Zr₆AlGa₂N₃ [C2/m, #12] was studied in r2SCAN+SOC, where its DOS within ~0.4 eV of E_F equals 0.360 states/eV per atom. Within SevenNet-l3i5 (machine-learned potential), Ti₃Mn₅Co₃Zn [P3m1, #156] is found to have a lowest zone-center optical phonon frequency (negative if imaginary) of 57.84 cm-1.